DFT results

| compound | symmetry | case | method | result |
|---|---|---|---|---|
| C$_{4}$H$_{12}$Br$_{4}$FeAs | F-43m, No. 216 | at 3 GPa | r2SCAN+rVV10 | directional harmonic mean hole mass ⟨1/m$_{h}$*⟩⁻¹ 0.806 m₀; largest atomic spin magnetic moment 3.815 μB |
| KBrF$_{6}$ | R-3m, No. 166 | - | PET-MAD-S 1.6 (machine-learned potential) | bulk modulus K 21 GPa |